First-principles data

Formula	Symmetry	Theory	Result
NbV₃Cr₄	P4/mmm	DFT (r2SCAN)	field gradient Vzz (Nb) -2.02 ×10²¹ V/m²; field gradient's asymmetry (Nb) 0.00; quadrupole coupling size (Nb) 15.6 MHz; highest NQR line (Nb) 2.61 MHz; field gradient Vzz (Cr) -0.70 ×10²¹ V/m²; field gradient's asymmetry (Cr) 0.31
Sc₂GeAs	R3̄m	DFT (r2SCAN)	wavelength (dip in reflectance) 530 nm; reflectance (dip in reflectance) 37 %
K₃Au₃Bi₂	R3̄m	r²SCAN+rVV10 shifted to the HSE06 gap	refractive index at 589 nm (across c) 4.20; refractive index at 589 nm (along c) 4.74
SrHfVO₅	C2/c	r²SCAN+U	effective density of valence states at 300 K 1.2e+20 per cm³; distance to the next valence band of its spin 0.19 eV; distance to the valence top of the other spin 2.28 eV
NiRhGe2	Pmn21	DFT (r2SCAN)	states at the Fermi level 0.30 per eV per atom
WPtCu	P4/nmm	DFT (r2SCAN)	unscreened plasma energy of free electrons 5.19 eV; least unscreened plasma energy over polarisations 3.64 eV; plasmonic quality −ε1/ε2 at 633 nm 0.07; sunlight absorbed by an opaque piece 36 %; daylight through a 10 nm film 14 %; width of hyperbolic range 0.00 eV
C₅H₆CoO₄	P2/c	r²SCAN+rVV10	electrons per atom (filled shells, Co 3d) 7.2; band centre from the valence band top (filled shells, Co 3d) -1.78 eV; electrons per atom (filled shells, H 1s) 0.7; band centre from the valence band top (filled shells, H 1s) -5.55 eV; electrons per atom (filled shells, C 2p) 2.5; band centre from the valence band top (filled shells, C 2p) -5.81 eV
YSnSe	I4/mmm	r²SCAN+rVV10	interband ε2 (3 eV) 15; interband ε2 (5 eV) 8.5